First-principles data

elementary step Mo(CO)6* → Mo(CO)5* + CO* on Mo(321) at an H precoverage of 10.8 nm⁻², 1.67 nm² cell
functional: RPBE//rev-vdW-DF2
remark: the saddle has no imaginary mode on a rigid slab; the clean surface was searched harder than the layer
TS energy shift, covered minus clean surface, gas-referenced: 2.00 eV

the reaction (CH3)2NNH2* → CH3N(CH2)NH2* + H* on Ru(0001) precovered with 1.9 (Cp) per nm², 1.59 nm² cell
functional: rev-vdW-DF2
remark: this method missed its lab check on clean surfaces' barriers; the clean surface's cell may differ in width
TS energy shift, covered minus clean surface, gas-referenced: 0.64 eV

reaction Ir(MeCp)(chd)* → Ir(MeCp)* + chd* on Ir(211) precovered with 7.7 O per nm², 1.82 nm² cell, chd: 1,3-cyclohexadiene
functional: RPBE//rev-vdW-DF2
remark: the barrier may be far too high, as the path may not begin at the reactant's lowest pose; DFT didn't follow the whole path; it binds differently on the clean surface; the clean surface's value is doubtful; the top lies below the separated reactants or products
TS energy shift, covered minus clean surface, gas-referenced: 1.83 eV

SiH3Cl* → SiH3* + Cl* on I-precovered, Si-terminated tetragonal MoSi2(112) (5.6 I/nm²), 1.24 nm² cell
functional: RPBE//rev-vdW-DF2
remark: the barrier may be too high, as the path starts above the reactants' lowest state; the surface itself rearranges; the layer rearranges into a higher form than its reference, and a lower one may exist; the search may have missed a lower arrangement of the layer; it binds differently on the clean surface
TS energy shift, covered minus clean surface, gas-referenced: 2.03 eV

loss of one F atom from adsorbed RhF6 to the Rh(111) surface, leaving RhF5* and F*, at a fluorine precoverage of 9.9 atoms per nm², 1.01 nm² cell
functional: optB88-vdW//rev-vdW-DF2
remark: the same calculation in rev-vdW-DF2 missed its lab check on clean surfaces' barriers; it binds differently on the clean surface
TS energy shift, covered minus clean surface, gas-referenced: 2.57 eV

the reaction Ta(CH3)3Cl2* → Ta(CH3)3Cl* + Cl* on Al-terminated Al3Ta(110) precovered with 3.6 CH3CH(CH2)CH3 per nm², 1.4 nm² cell
functional: optB88-vdW//rev-vdW-DF2
remark: the same calculation in rev-vdW-DF2 missed its lab check on clean surfaces' barriers; the barrier may be too high, as the path starts above the reactants' lowest state; the saddle has no imaginary mode on a rigid slab; the layer rearranges into a higher form than its reference, and a lower one may exist; it binds differently on the clean surface
TS energy shift, covered minus clean surface, gas-referenced: 0.74 eV

Si2H6* → SiH3SiH2* + H* on Ni/Si-terminated NiSi(111) with 2.6 preadsorbed PF3 per nm², 1.16 nm² cell
functional: r2SCAN+rVV10//rev-vdW-DF2
remark: the same calculation in rev-vdW-DF2 missed its lab check on clean surfaces' barriers; the layer rearranges into a higher form than its reference, and a lower one may exist; it binds differently on the clean surface; the clean surface's value is doubtful
TS energy shift, covered minus clean surface, gas-referenced: 0.46 eV

elementary step SiH3CH3* → CH3* + SiH3* over the Si termination of CoSi2(111) in the presence of preadsorbed cobalt (5.4 atoms/nm²), 1.12 nm² cell
functional: optB88-vdW//rev-vdW-DF2
remark: the same calculation in rev-vdW-DF2 missed its lab check on clean surfaces' barriers; only an estimate, as no saddle converged; it binds differently on the clean surface
TS energy shift, covered minus clean surface, gas-referenced: -2.40 eV

the reaction SiH2Cl2* → SiHCl2* + H* on Si-terminated IrSi(011) (axes b < a < c) precovered with 5.1 F per nm², 1.57 nm² cell
functional: RPBE//rev-vdW-DF2
remark: the clean surface's value is doubtful
TS energy shift, covered minus clean surface, gas-referenced: 0.10 eV

reaction Si2Cl6* → 2 SiCl3* on Ni-terminated δ-Ni2Si(100) (axes b < a < c) precovered with 1.9 PF3 per nm², 1.05 nm² cell
functional: RPBE//rev-vdW-DF2
remark: close to its periodic image, so may depend on the cell's size; only an estimate, as no saddle converged; the clean surface's value is doubtful
TS energy shift, covered minus clean surface, gas-referenced: 1.33 eV

the reaction Si2H6* → SiH3SiH2* + H* on Co/Si-terminated CoSi(100) precovered with 1.3 iPr-amd per nm², 1.56 nm² cell, iPr-amd: N,N'-diisopropylacetamidinate
functional: optB88-vdW//rev-vdW-DF2
remark: the same calculation in rev-vdW-DF2 missed its lab check on clean surfaces' barriers; the clean surface's cell may differ in width
TS energy shift, covered minus clean surface, gas-referenced: 0.28 eV

reaction cyclo[C(CHCH2)CHCHCHCH]* → cyclo[C(CCH2)CHCHCHCH]* + H* on Ru/Si-terminated CsCl-type RuSi(110) precovered with 14.4 Si per nm², 0.97 nm² cell
functional: RPBE//rev-vdW-DF2
remark: the barrier may be too high, as the path starts above the reactants' lowest state; the surface itself rearranges; the layer rearranges into a higher form than its reference, and a lower one may exist
TS energy shift, covered minus clean surface, gas-referenced: 0.29 eV

H2* → 2 H* on Al/Ir-terminated IrAl(110) with 2.9 N(CH3)2 per nm² preadsorbed, 1.02 nm² cell
functional: r2SCAN+rVV10//rev-vdW-DF2
remark: the same calculation in rev-vdW-DF2 missed its lab check on clean surfaces' barriers; the saddle is mainly another motion than the bond's breaking; the clean surface's value is doubtful
TS energy shift, covered minus clean surface, gas-referenced: 0.09 eV

Si2H6* → SiH3SiH2* + H* on Si-terminated C54-TiSi2(111) with 15.4 F/nm² preadsorbed, 1.36 nm² cell
functional: optB88-vdW//rev-vdW-DF2
remark: the same calculation in rev-vdW-DF2 missed its lab check on clean surfaces' barriers; the layer has a lower arrangement that the search missed; the surface itself rearranges; counts from the reactant's rearranged layer; the top may be too high, as its layer is in a higher form than the reactant's; may include a further rebuilding of the surface; it binds differently on the clean surface
TS energy shift, covered minus clean surface, gas-referenced: 1.67 eV

reaction AlH3(N(CH3)3)* → AlH3* + N(CH3)3* on Al-terminated RuAl(100) precovered with 2.5 (EtCp) per nm², 1.61 nm² cell
functional: optB88-vdW//rev-vdW-DF2
remark: the same calculation in rev-vdW-DF2 missed its lab check on clean surfaces' barriers; the barrier may be too high, as the path starts above the reactants' lowest state; the layer rearranges into a higher form than its reference, and a lower one may exist; the search may have missed a lower arrangement of the layer; only an estimate, as no saddle converged; the clean surface's cell may differ in width
TS energy shift, covered minus clean surface, gas-referenced: 0.43 eV

SiHCl3* → SiCl3* + H* on Si-terminated PtSi(011) (b < a < c) with 6.3 Cl nm⁻² preadsorbed, 1.58 nm² cell
functional: rev-vdW-DF2
remark: this method missed its lab check on clean surfaces' barriers; the surface itself rearranges; the clean surface was searched harder than the layer
TS energy shift, covered minus clean surface, gas-referenced: 1.18 eV